Computed values

[r²SCAN] ordered Ga0.25Al0.75N (Pm, no. 6): BTE-calculated LTC along the a axis at 300 K using r2SCAN = 123.19 W/(m·K), phonon thermal conductivity along b at 300 K from r²SCAN Boltzmann transport calculations = 174.74 W/(m·K), lattice thermal conductivity κL in the c direction at 300 K from the phonon BTE with the r2SCAN functional = 130.70 W/(m·K), MFP below which phonons contribute 50% of κ_lat at 300 K (r²SCAN, BTE) = 519.1 nm, directionally averaged lattice thermal conductivity κl at 300 K for a monoisotopic composition (Peierls–Boltzmann equation, r2SCAN) = 148.45 W/(m·K), 4ph scattering rate Γ_4ph normalised by the total rate for heat-carrying modes at 300 K (BTE with r2SCAN force constants) = 2.0 %
[r²SCAN] ZnS (P42/mnm), temperature: 300: lattice thermal conductivity κL in the c direction at 300 K from the phonon BTE with the r2SCAN functional = 20.39 W/(m·K); vs experimental value: ZnS (zincblende, F-43m): thermal conductivity 0.26 W/(cm K) (300 K)
[a model fitted to full electron-phonon transport (PBEsol, on bands fitted to HSE06's, with spin-orbit coupling)] InAlTe2 (P63mc), carriers: holes: optimised power factor S²σ for hole doping (directional mean, model calibrated on full matrix elements) = 7.9 μW/(cm K²)
[evGW0] CoSc3O6 (R-3): computed VBM–CBM gap = 3.84 eV
[r²SCAN] MgSn3Sb3As (Pm-3m, no. 221): bulk modulus B = 58 GPa
[r²SCAN] Mg2BeS3 (Imm2, no. 44): V/N = 19.7 A^3/atom
[r2SCAN+rVV10] Zn4Al2Te5(001) slab (I41/amd, no. 141): E_vac − EF = 4.48 eV
[HSE06] TlAu2InTe4 (I222, no. 23): computed VBM–CBM gap = 0.91 eV
[PBEsol] VW(111) slab (Cmmm, no. 65): E_vac − EF = 4.42 eV
[r2SCAN+U] MnRh2O4 (Pnma, no. 62): V/N = 10.4 A^3/atom
[r2SCAN+rVV10] NiW2S6 (P-3m1): V/N = 17.8 A^3/atom
[Boltzmann equation in the hybrid HSE06] RbBaSr3MgSbTe4 (P4/nmm), temperature: 300: average lattice thermal conductivity at 300 K from the Boltzmann transport equation (HSE06) = 2.87 W/(m·K), HSE06-BTE phonon thermal conductivity at 300 K, minimised over all directions = 1.02 W/(m·K), ratio of maximum to minimum directional lattice thermal conductivity at 300 K from the Boltzmann transport equation with HSE06 = 3.74, mean relative phonon linewidth at 300 K (BTE, HSE06) = 1.70 %, κC/(κP + κC) at 300 K (phonon BTE, HSE06) = 6.66 %